First-principles data

When monoclinic LuAlTa₂O₈ (P2, no. 3) is calculated with SCAN, the mean electron effective mass is 2.41 m_e. When the (100) surface of Ni2HfGe2 (P4/nmm) (7.5 Å film) is calculated with HSE06, the density of states within about 0.2 eV of the Fermi level is 0.389 states/eV per atom.